DFT results

When the conversion of Si₂H₆* + Br* to SiH₃SiH₂* + HBr* on the Si termination of C49-TiSi₂(021) (cell axes a < c < b) is calculated with rev-vdW-DF2 (remark: not checked against measurements), the ΔE of reaction with adsorbates at infinite separation is 0.54 eV.

We ran r²SCAN on interstitial F in rhombohedral barium titanate (space group R3m) (remark: the spin is unsure; a lower state may be missing) and found that its unpaired-spin count for q = +1 is 0.0 and its unpaired-spin count for q = -1 is 0.0.

We ran HSE06 on a substitutional Mn impurity in silicon (Si) (charge +1, spin 1, about Td symmetry, nucleus: Si with 3 Si at 2.35 Å and 1 Mn at 2.49 Å, 2.49 Å from the atom with the most spin, mean of 4 alike) (remark: may be spin-contaminated) and found that its net unpaired spin inside the atomic Voronoi polyhedron is -0.263 electrons, its local s-channel spin population (PAW-sphere projection) is -0.015 electrons, its p-projected spin magnetization within the atom's PAW sphere is -0.122 electrons and its integrated d spin density inside the atomic PAW sphere is 0.001 electrons.

When a N vacancy in β-silicon nitride (charge -3, on the N site with 3 Si at 1.73 to 1.74 Å, atom: N with 3 Si at 1.67 to 1.87 Å, 3.0 Å from the defect) is calculated with HSE06 ΔSCF on r2SCAN geometries (remark: such values missed their lab check), the N 1s core-level shift relative to the same site in the perfect crystal is -2.55 eV and the N 1s core-level binding energy shift relative to the average over N sites in the perfect crystal is -2.45 eV.